* ordered Sr$_{0.5}$Ca$_{1.5}$Bi$_{3}$ (C2, No. 5): GGA-PBEsol mean distance from Ca to its 8 nearest neighbours 3.395 Å, mean distance from Sr to its 8 nearest neighbours 3.461 Å